Calculated properties

We ran TASK on nitrogen vacancy near the interface of (0001)-oriented GaN with Al<sub>2</sub>SiO<sub>5</sub> (GaN (000-1) N-face against Al<sub>2</sub>SiO<sub>5</sub>, interface 2, 3.5 Å into GaN, site bonded to 4 Ga) (remark: one site in one model; shallow levels aren't counted) and found that its stable charge state at the VBM of GaN is 3 e and its q (E<sub>F</sub> at GaN CBM) is -1 e.